r2SCAN meta-GGA predicts that AlMoO3 (P2_1/m) has a magnetization M of 0.00 Bohr magnetons per atom.

r2SCAN meta-GGA gives La2PtO4 (I4/mmm) a magnetization M of 0.00 Bohr magnetons per atom.